compound  space group  system  theory  remark  result
indium tin telluride In3Sn2Te6  R-3m, No. 166  -  r2SCAN+rVV10  -  elastic shear modulus 16 GPa; Young's modulus 41 GPa
KAlP2  C2221  (100) surface  r2SCAN  may be polar  γ_surf 0.9 J m-2